First-principles data

Q: What does r²SCAN give for tetragonal AlW (P4/nmm)?
A: The ΔHf is -0.12 eV per atom.